First-principles data

Q: What does r2SCAN+rVV10 give for In<sub>4</sub>SeS<sub>5</sub> (No. 59) (remark: has imaginary modes)?
A: The most imaginary phonon frequency is -34 cm-1 and the highest phonon frequency is 391 cm-1.

Q: What does r2SCAN+U give for Ti2V(PO4)3 (R-3c) (remark: has imaginary modes)?
A: The most imaginary phonon frequency is -309 cm-1.

Task: estimate the r2SCAN+rVV10 result for Rb₂AgInCl₆ double perovskite (Fm-3m, no. 225) (remark: has imaginary modes).
Answer: most imaginary phonon frequency -44 cm-1 and highest phonon frequency 315 cm-1

Q: What does r²SCAN give for Sc<sub>2</sub>SnS<sub>4</sub> (No. 63) (remark: has imaginary modes)?
A: The most imaginary phonon frequency is -68 cm-1, the highest phonon frequency is 366 cm-1 and the highest longitudinal phonon frequency at gamma is 366 cm-1.

Q: What does r2SCAN+rVV10 give for BaSn<sub>3</sub>S<sub>4</sub> (No. 63) (remark: has imaginary modes)?
A: The most imaginary phonon frequency is -112 cm-1.

Task: estimate the r²SCAN result for Sr<sub>8</sub>AlRh<sub>3</sub>O<sub>16</sub> (No. 121) (remark: has imaginary modes).
Answer: most imaginary phonon frequency -39 cm-1

Q: What does r²SCAN give for La3GaCrS7 (P63) (remark: has imaginary modes)?
A: The most imaginary phonon frequency is -210 cm-1, the highest phonon frequency is 390 cm-1 and the highest longitudinal phonon frequency at gamma is 390 cm-1.

Task: estimate the r²SCAN result for Ca2ZnSi2O7 (P-421m) (remark: has imaginary modes).
Answer: most imaginary phonon frequency -24 cm-1, highest phonon frequency 1091 cm-1 and highest longitudinal phonon frequency at gamma 1091 cm-1

Q: What does r²SCAN give for Sc2Ti2O5S2 (I4/mmm) (remark: has imaginary modes)?
A: The most imaginary phonon frequency is -128 cm-1, the highest phonon frequency is 1028 cm-1 and the highest longitudinal phonon frequency at gamma is 1028 cm-1.

Task: estimate the r²SCAN result for double perovskite NaLaMgTeO<sub>6</sub> (remark: has imaginary modes).
Answer: most imaginary phonon frequency -78 cm-1, highest phonon frequency 862 cm-1 and highest longitudinal phonon frequency at gamma 861 cm-1

Q: What does r2SCAN+rVV10 give for BaGaSbS<sub>4</sub> (No. 11) (remark: has imaginary modes)?
A: The most imaginary phonon frequency is -29 cm-1, the highest phonon frequency is 419 cm-1 and the highest longitudinal phonon frequency at gamma is 419 cm-1.

Q: What does r2SCAN+rVV10 give for CsLi<sub>2</sub>(NH<sub>2</sub>)<sub>3</sub> (No. 63) (remark: has imaginary modes)?
A: The most imaginary phonon frequency is -145 cm-1, the highest phonon frequency is 3498 cm-1 and the highest longitudinal phonon frequency at gamma is 3497 cm-1.

Task: estimate the r2SCAN+U result for ScVF<sub>6</sub> (No. 225) (remark: has imaginary modes).
Answer: most imaginary phonon frequency -36 cm-1, highest phonon frequency 689 cm-1 and highest longitudinal phonon frequency at gamma 689 cm-1

Task: estimate the r2SCAN+U result for NH<sub>4</sub>NiGa<sub>2</sub>(PO<sub>4</sub>)<sub>3</sub>·2H<sub>2</sub>O (No. 15) (remark: has imaginary modes).
Answer: most imaginary phonon frequency -122 cm-1, highest phonon frequency 3593 cm-1 and highest longitudinal phonon frequency at gamma 3593 cm-1

Q: What does r2SCAN+rVV10 give for LaAg<sub>5</sub>Te<sub>4</sub> (No. 71) (remark: has imaginary modes)?
A: The most imaginary phonon frequency is -23 cm-1.

Q: What does r²SCAN give for AgRuF5 (C2/c) (remark: has imaginary modes)?
A: The most imaginary phonon frequency is -43 cm-1, the highest phonon frequency is 682 cm-1 and the highest longitudinal phonon frequency at gamma is 682 cm-1.

Task: estimate the r²SCAN result for YGa<sub>6</sub> (No. 125) (remark: has imaginary modes).
Answer: most imaginary phonon frequency -22 cm-1 and highest phonon frequency 262 cm-1

Task: estimate the r2SCAN+U result for InCrAsO<sub>6</sub> (No. 102) (remark: has imaginary modes).
Answer: most imaginary phonon frequency -16 cm-1

Q: What does r2SCAN+rVV10 give for KTl<sub>2</sub>TaSe<sub>4</sub> (No. 121) (remark: has imaginary modes)?
A: The most imaginary phonon frequency is -13 cm-1, the highest phonon frequency is 285 cm-1 and the highest longitudinal phonon frequency at gamma is 285 cm-1.

Task: estimate the r2SCAN+U result for Rb<sub>3</sub>CrF<sub>7</sub> (No. 127) (remark: has imaginary modes).
Answer: most imaginary phonon frequency -21 cm-1, highest phonon frequency 688 cm-1 and highest longitudinal phonon frequency at gamma 680 cm-1

Q: What does r²SCAN give for Ruddlesden–Popper Na<sub>2</sub>La<sub>2</sub>Ti<sub>3</sub>O<sub>10</sub> (remark: has imaginary modes)?
A: The most imaginary phonon frequency is -198 cm-1, the highest phonon frequency is 923 cm-1 and the highest longitudinal phonon frequency at gamma is 922 cm-1.

Task: estimate the r²SCAN result for Ag3VF8 (C222) (remark: has imaginary modes).
Answer: most imaginary phonon frequency -69 cm-1

Task: estimate the r²SCAN result for InCr<sub>5</sub>Se<sub>8</sub> (No. 8) (remark: has imaginary modes).
Answer: most imaginary phonon frequency -24 cm-1

Task: estimate the r2SCAN+U result for Ba2AgNi3F12 (C2/m) (remark: has imaginary modes).
Answer: most imaginary phonon frequency -69 cm-1, highest phonon frequency 574 cm-1 and highest longitudinal phonon frequency at gamma 574 cm-1